Calculated properties

According to WC, Zn6STe5 (Cm) has a calculated band gap of 0.67 eV.